Simulation summary

amorphous InGaZnO4 with a low mass density of 4.75 g cm⁻³, O atom (bonded to 1 In, 1 Ga and 1 Zn; 2.49 Å from the defect) at an O vacancy holding one H (charge +1; as H on metal; the missing O was bonded to 2 In, 1 Ga and 1 Zn; nearest metals Zn at 2.1 Å, Ga at 2.2 Å, In at 2.6 Å, In at 2.7 Å and Ga at 3.3 Å) | DFT (r2SCAN) (remark: such values missed their lab check; a learned potential made the glass; the sign means little, as η is near 1) | oxygen-17 quadrupolar coupling C_Q: 4.66 MHz | electric field gradient asymmetry parameter: 0.98